{"compound": "Al₂CuZr", "space_group": "P4/mmm", "method": "r²SCAN", "mass density [g/cm3]": 5.345, "average nearest-neighbor distance [Å]": 2.831, "lattice parameter a [Å]": 4.046, "unit-cell edge length c [Å]": 3.962, "average distance from the Zr site to its 12 nearest neighbors [Å]": 2.841}
{"compound": "Zr₃TiSSe₇", "space_group": "P3m1", "method": "r2SCAN+D3(BJ)", "mass density [g/cm3]": 5.167, "average nearest-neighbor distance [Å]": 2.635, "lattice parameter a [Å]": 3.717, "unit-cell edge length c [Å]": 24.34, "average distance from the Ti site to its 6 nearest neighbors [Å]": 2.587}
{"compound": "K2CaGeO4", "space_group": "I-4", "method": "r²SCAN", "mass density [g/cm3]": 3.038, "average nearest-neighbor distance [Å]": 2.070, "lattice parameter a [Å]": 5.911, "unit-cell edge length c [Å]": 7.976, "average distance from the Ca site to its 4 nearest neighbors [Å]": 2.211}
{"compound": "ScGa2", "space_group": "P6/mmm", "method": "r²SCAN", "mass density [g/cm3]": 5.822, "average nearest-neighbor distance [Å]": 2.629, "lattice parameter a [Å]": 4.255, "unit-cell edge length c [Å]": 3.354, "average distance from the Ga site to its 3 nearest neighbors [Å]": 2.457}
{"compound": "GeSn₂S₆", "space_group": "R3̄", "method": "r2SCAN+D3(BJ)", "mass density [g/cm3]": 4.234, "average nearest-neighbor distance [Å]": 2.457, "lattice parameter a [Å]": 6.198, "unit-cell edge length c [Å]": 17.77, "average distance from the Ge site to its 6 nearest neighbors [Å]": 2.428}
{"compound": "Al₂ZnTi₃", "space_group": "P4/mmm", "method": "GGA-PBEsol", "mass density [g/cm3]": 4.714, "average nearest-neighbor distance [Å]": 2.772, "lattice parameter a [Å]": 2.777, "unit-cell edge length c [Å]": 12.01, "average distance from the Zn site to its 12 nearest neighbors [Å]": 2.770}
{"compound": "Ca4OS3", "space_group": "Pmn21", "method": "r²SCAN", "mass density [g/cm3]": 2.248, "average nearest-neighbor distance [Å]": 2.438, "lattice parameter a [Å]": 9.065, "lattice constant b [Å]": 7.891, "unit-cell edge length c [Å]": 5.629, "mean first-shell distance at the Ca site [Å]": 2.319}
{"compound": "TlCs₄F₅", "space_group": "I4", "method": "r²SCAN", "mass density [g/cm3]": 5.301, "average nearest-neighbor distance [Å]": 2.783, "lattice parameter a [Å]": 9.287, "unit-cell edge length c [Å]": 6.036, "average distance from the Cs site to its 6 nearest neighbors [Å]": 3.000}
{"compound": "Ga3AlN4", "space_group": "Pm", "method": "HSE", "mass density [g/cm3]": 5.454, "average nearest-neighbor distance [Å]": 1.916, "lattice parameter a [Å]": 5.132, "lattice constant b [Å]": 3.164, "unit-cell edge length c [Å]": 5.478, "∠(a, c) of the conventional cell [°]": 90.03}
{"compound": "Sn₂S", "space_group": "P6₃/mmc", "method": "r²SCAN", "mass density [g/cm3]": 6.103, "average nearest-neighbor distance [Å]": 2.829, "lattice parameter a [Å]": 3.549, "unit-cell edge length c [Å]": 13.44, "average distance from the Sn site to its 3 nearest neighbors [Å]": 2.829}
{"compound": "AlIn₂ScN₄", "space_group": "Pmm2", "method": "HSE", "mass density [g/cm3]": 6.628, "average nearest-neighbor distance [Å]": 2.167, "lattice parameter a [Å]": 3.146, "lattice constant b [Å]": 4.501, "unit-cell edge length c [Å]": 6.327, "average distance from the Al site to its 6 nearest neighbors [Å]": 2.156}
{"compound": "Ga₄Ag₄ScZr₃", "space_group": "C2/m", "method": "r²SCAN", "mass density [g/cm3]": 7.767, "average nearest-neighbor distance [Å]": 2.720, "lattice parameter a [Å]": 14.80, "lattice constant b [Å]": 4.487, "unit-cell edge length c [Å]": 7.787, "∠(a, c) of the conventional cell [°]": 121.7}
{"compound": "V₃S₂Se₃Te", "space_group": "Cm", "method": "r2SCAN+D3(BJ)", "mass density [g/cm3]": 5.285, "average nearest-neighbor distance [Å]": 2.433, "lattice parameter a [Å]": 17.20, "lattice constant b [Å]": 3.317, "unit-cell edge length c [Å]": 6.670, "∠(a, c) of the conventional cell [°]": 106.3}
{"compound": "AlTi₂LaC", "space_group": "P4/mmm", "method": "r²SCAN", "mass density [g/cm3]": 4.783, "average nearest-neighbor distance [Å]": 2.420, "mean bond length at the Ti site for 2-fold coordination [Å]": 2.171, "mean bond length at the La site for 2-fold coordination [Å]": 2.520}
{"compound": "Ag₃Rb₂FrP₂", "space_group": "R3̄m", "method": "HSE", "mass density [g/cm3]": 5.290, "average nearest-neighbor distance [Å]": 2.901, "lattice parameter a [Å]": 6.292, "unit-cell edge length c [Å]": 21.41, "average distance from the P site to its 3 nearest neighbors [Å]": 2.455}
{"compound": "zinc-blende CdS", "system": "(110)-plane biaxial strain: +0.5%", "method": "r²SCAN", "mass density [g/cm3]": 4.689, "average nearest-neighbor distance [Å]": 2.551, "minimum first-shell coordination distance d_min of Cd [Å]": 2.551, "longest Cd–neighbour distance in the first coordination sphere [Å]": 2.553, "(110) out-of-plane strain [%]": -0.518, "lab value": "unstrained CdS (cubic, F-43m): density = 4.82 g/cm³"}
{"compound": "AlGaB₂P₄", "space_group": "Amm2", "method": "HSE", "mass density [g/cm3]": 3.201, "average nearest-neighbor distance [Å]": 2.112, "lattice parameter a [Å]": 3.483, "lattice constant b [Å]": 6.960, "unit-cell edge length c [Å]": 10.37, "average distance from the P site to its 4 nearest neighbors [Å]": 2.177}
{"compound": "GaSc₄N₅", "space_group": "Immm", "method": "GGA-PBEsol", "mass density [g/cm3]": 4.896, "average nearest-neighbor distance [Å]": 2.194, "lattice parameter a [Å]": 3.130, "lattice constant b [Å]": 4.458, "unit-cell edge length c [Å]": 15.54, "average distance from the Ga site to its 6 nearest neighbors [Å]": 2.188}
{"compound": "Re₃TaTi₂", "space_group": "P3m1", "method": "r²SCAN", "mass density [g/cm3]": 15.00, "average nearest-neighbor distance [Å]": 2.687, "lattice parameter a [Å]": 4.392, "unit-cell edge length c [Å]": 5.536, "mean first-shell distance at the Re site [Å]": 2.793}
{"compound": "RuMo₂Nb", "space_group": "Ama2", "method": "GGA-PBEsol", "mass density [g/cm3]": 10.34, "average nearest-neighbor distance [Å]": 2.564, "lattice parameter a [Å]": 4.993, "lattice constant b [Å]": 7.057, "unit-cell edge length c [Å]": 7.036, "average distance from the Ru site to its 12 nearest neighbors [Å]": 2.787}
{"compound": "Zn₄KSb₃", "space_group": "P4/mmm", "method": "r²SCAN", "mass density [g/cm3]": 5.242, "average nearest-neighbor distance [Å]": 2.834, "lattice parameter a [Å]": 4.387, "unit-cell edge length c [Å]": 10.96, "average distance from the Zn site to its 9 nearest neighbors [Å]": 2.985}
{"compound": "GaRhIrSc", "space_group": "F4̄3m", "method": "r²SCAN", "mass density [g/cm3]": 11.42, "average nearest-neighbor distance [Å]": 2.685, "lattice parameter a [Å]": 6.201, "average distance from the Rh site to its 8 nearest neighbors [Å]": 2.685}
{"compound": "BiSbSTe₂", "space_group": "P2/m", "method": "r2SCAN+D3(BJ)", "mass density [g/cm3]": 6.651, "average nearest-neighbor distance [Å]": 2.951, "lattice parameter a [Å]": 7.294, "lattice constant b [Å]": 4.201, "unit-cell edge length c [Å]": 10.36, "∠(a, c) of the conventional cell [°]": 103.6}
{"compound": "Pb₂Si", "space_group": "P3m1", "method": "r²SCAN", "mass density [g/cm3]": 7.266, "average nearest-neighbor distance [Å]": 2.737, "lattice parameter a [Å]": 4.521, "unit-cell edge length c [Å]": 11.43, "average distance from the Pb site to its 4 nearest neighbors [Å]": 2.842}
{"compound": "Al₃Zn₂CuY₃", "space_group": "P6̄2m", "method": "r²SCAN", "mass density [g/cm3]": 5.075, "average nearest-neighbor distance [Å]": 2.749, "lattice parameter a [Å]": 6.976, "unit-cell edge length c [Å]": 4.208, "average distance from the Zn site to its 9 nearest neighbors [Å]": 2.898}
{"compound": "Ag₂CaSe₂", "space_group": "P3̄m1", "method": "HSE", "mass density [g/cm3]": 5.882, "average nearest-neighbor distance [Å]": 2.797, "lattice parameter a [Å]": 4.362, "unit-cell edge length c [Å]": 7.089, "average distance from the Ca site to its 6 nearest neighbors [Å]": 2.988}
{"compound": "Ru₂Nb₂CN", "space_group": "Imm2", "method": "r²SCAN", "mass density [g/cm3]": 9.182, "average nearest-neighbor distance [Å]": 2.043, "lattice parameter a [Å]": 4.268, "lattice constant b [Å]": 4.361, "unit-cell edge length c [Å]": 8.044, "average distance from the Nb site to its 3 nearest neighbors [Å]": 2.124}
{"compound": "TaTlBa₂O₆", "space_group": "Fm3̄m", "system": "uniaxially strained by -0.8% along [001]", "method": "HSE", "mass density [g/cm3]": 8.474, "average nearest-neighbor distance [Å]": 2.197, "minimum first-shell coordination distance d_min of O [Å]": 1.973, "longest O–neighbour distance in the first coordination sphere [Å]": 2.234, "strain averaged over the two transverse directions [%]": 0.255}
{"compound": "Al₇Ru", "space_group": "P4/mmm", "method": "r²SCAN", "mass density [g/cm3]": 4.006, "average nearest-neighbor distance [Å]": 2.714, "lattice parameter a [Å]": 3.895, "unit-cell edge length c [Å]": 7.921, "average distance from the Ru site to its 12 nearest neighbors [Å]": 2.718}
{"compound": "Zn₂MgSTeSe", "space_group": "C2", "method": "r²SCAN", "mass density [g/cm3]": 4.421, "average nearest-neighbor distance [Å]": 2.468, "lattice parameter a [Å]": 5.826, "lattice constant b [Å]": 17.42, "unit-cell edge length c [Å]": 5.830, "∠(a, c) of the conventional cell [°]": 90.41}
{"compound": "Pb₃SiO₈", "space_group": "Immm", "method": "r²SCAN", "mass density [g/cm3]": 8.700, "average nearest-neighbor distance [Å]": 1.938, "lattice parameter a [Å]": 6.427, "lattice constant b [Å]": 6.767, "unit-cell edge length c [Å]": 6.827, "average distance from the Pb site to its 6 nearest neighbors [Å]": 2.162}
{"compound": "VTi₇C₄", "space_group": "R3m", "method": "r²SCAN", "mass density [g/cm3]": 4.606, "average nearest-neighbor distance [Å]": 2.061, "lattice parameter a [Å]": 6.039, "unit-cell edge length c [Å]": 14.86, "average distance from the V site to its 3 nearest neighbors [Å]": 2.000}